First-principles data

When the surface reaction HCN_ads → CN_ads + H_ads on tetragonal MoSi2(110) terminated by both Mo and Si atoms is calculated with rev-vdW-DF2 (remark: this method missed its lab check; a much lower path may exist), the ETS − EIS, with the adsorbed reactant as initial state is 1.58 eV and the Ea,app (from the gas-phase reactant) is -0.65 eV. We ran optB88-vdW//rev-vdW-DF2 on the loss of one H atom from adsorbed SiH4 to the Mo(110) surface, leaving SiH3* and H*, at a fluorine precoverage of 10.7 atoms per nm² (cell cross-section 1.12 nm^2) (remark: the same calculation in rev-vdW-DF2 missed its lab check on clean surfaces' barriers; the layer rearranges into a higher form than its reference, and a lower one may exist; an adsorbed state may be short-lived; it may split as it lands; the layer has a lower arrangement that the search missed; the top lies below the separated reactants or products) and found that its ETS − EIS, with the adsorbed reactant as initial state is -0.08 eV. We ran rev-vdW-DF2 on the elementary step CNH* → NH* + C* on the silicon-terminated (011) surface of PtSi (indexed with b < a < c) (remark: this method missed its lab check; the surface itself rearranges) and found that its ETS − EIS, with the adsorbed reactant as initial state is 2.19 eV. When CCO* → CO* + C* on Ru(0001) is calculated with optB88-vdW//rev-vdW-DF2 (remark: the same calculation in rev-vdW-DF2 missed its lab check), the ETS − EIS, with the adsorbed reactant as initial state is 0.43 eV.